Compound; Symmetry; System; Theory; Remark; Result
otherwise clean Si(001)-(2×1) surface; -; band of the Si-H stretch of SiH bonded to Ge and two Si (one mode per cell) at the reacting site after the step SiH2* → SiH* + H* (bridging neighbouring atoms of two dimers in one row (Si and Ge)), lateral cell size 2.4 nm²; r²SCAN+rVV10; the product may have lower forms; "band position (harmonic approximation) 2086 cm-1; 0→1 transition wavenumber (Morse oscillator estimate) 2001 cm-1; ω_harm (D in place of H) 1501 cm-1"
alpha-quartz SiO2; P3221; F on O's site next to F on O's site, charge 0, C1 symmetry, local vibrational mode: the only one, mainly a stretch of Si-F, in a phonon gap; DFT-r2SCAN; "its lab check passed, but had no case like this; the structure may be metastable in r2SCAN"; "harmonic wavenumber ν̃ 948 cm-1; harmonic vibrational frequency with silicon-30 substituted for silicon-28 at a site 1.57 Å from the defect's fluorine atom 936 cm-1"